First-principles data

Crystal; Symmetry; Functional; Volume [Å³/atom]
Mg2Zn2SiN4; Pbca; r2SCAN+rVV10; 11.2
intermetallic Pr4RuPt7; R-3m; r²SCAN; 19.5